Computed values

Q: What does PBE give for CdHgZnS₃ [P3m1] (remark: doubtful: it includes the strain energy of another functional's geometry)?
A: The heat of formation is -0.5 eV atom⁻¹.

Task: estimate the PBEsol result for Ba₄HfTiZr₂O₁₂ [I4/mmm].
Answer: heat of formation -3.4 eV atom⁻¹

Task: estimate the r2SCAN result for Na₂Zn₂O₃ [P4₃2₁2].
Answer: heat of formation -1.6 eV atom⁻¹

Q: What does PBEsol give for BaSrAg4O4 [I-4m2]?
A: The heat of formation is -1.1 eV atom⁻¹.

Task: estimate the TPSS result for Sn2GeSeTe2 [P3m1] (remark: doubtful: it includes the strain energy of another functional's geometry).
Answer: heat of formation -0.3 eV atom⁻¹

Task: estimate the revPBE+D3 result for Be₂CdZnTe₄ [Cm].
Answer: heat of formation -0.2 eV atom⁻¹

Q: What does PBE+D3(BJ) give for a 2D sheet of HfTaS₂Se₂ [Pm] (1L)?
A: The heat of formation is -1.1 eV atom⁻¹.

Task: estimate the PET-OMAD-S (machine-learned potential) result for Hf3ZrS8 [P-3m1] (remark: doubtful: it includes the strain energy of another functional's geometry).
Answer: heat of formation -1.6 eV atom⁻¹

Task: estimate the PBEsol result for CsAgF₃ [I4/mcm].
Answer: heat of formation -1.9 eV atom⁻¹

Task: estimate the r²SCAN+D3(BJ) result for potassium chloride (remark: doubtful: it includes the strain energy of another functional's geometry).
Answer: heat of formation -2.3 eV atom⁻¹
When it is measured, the formation enthalpy is -104.4 kcal/mol, or -2.264 eV/atom (from solid metal and gaseous halogen).

Q: What does r2SCAN give for La₂Zn₆Ge₃ [P-62m]?
A: The heat of formation is -0.5 eV atom⁻¹.

Task: estimate the MACE-MPA-0 (machine-learned potential) result for NbWS₄ [Pm] (remark: doubtful: it includes the strain energy of another functional's geometry).
Answer: heat of formation -0.9 eV atom⁻¹

Task: estimate the PBE result for Ta₄WTiC₆ [C2/m].
Answer: heat of formation -0.6 eV atom⁻¹

Q: What does PW91 give for PdPt₃Hg₂Te₆ [P-3m1]?
A: The heat of formation is -0.3 eV atom⁻¹.

Q: What does MACE-MPA-0 (machine-learned potential) give for ZrTiGe₂Si₂ [P2]?
A: The heat of formation is -0.5 eV atom⁻¹.

Task: estimate the LDA result for GeSiP₂ [Cm] (remark: doubtful: it includes the strain energy of another functional's geometry).
Answer: heat of formation -0.1 eV atom⁻¹

Q: What does PET-OMat-S (machine-learned potential) give for SnBiSbTe₄ [P2]?
A: The heat of formation is -0.1 eV atom⁻¹.

Q: What does LDA give for LuTaS₂Se₂ [Pm] (remark: doubtful: it includes the strain energy of another functional's geometry)?
A: The heat of formation is -1.3 eV atom⁻¹.

Task: estimate the optB86b-vdW result for a 2D sheet of GeSb₂Se₂Te₂ [R3m] (1L).
Answer: heat of formation -0.1 eV atom⁻¹

Task: estimate the PBEsol result for Cs₄Bi₃Cl₃ [Cm].
Answer: heat of formation -1.0 eV atom⁻¹

Q: What does PET-OMat-S (machine-learned potential) give for rock-salt lead selenide [Fm-3m]?
A: The heat of formation is -0.6 eV atom⁻¹.
In the lab, it shows a formation enthalpy of -102.9 kJ/mol, or -0.5332 eV/atom (298 K).

Task: estimate the PBEsol result for Ga₂Al₃As₄Sb [R3m].
Answer: heat of formation -0.3 eV atom⁻¹

Task: estimate the PBE result for WZ aluminum arsenide (remark: doubtful: it includes the strain energy of another functional's geometry).
Answer: heat of formation -0.5 eV atom⁻¹
In the lab, AlAs (F-43m) shows a formation enthalpy of -27 kcal/mol.

Q: What does PBEsol give for PtPdSi₄ [R-3m] (remark: doubtful: it includes the strain energy of another functional's geometry)?
A: The heat of formation is -0.2 eV atom⁻¹.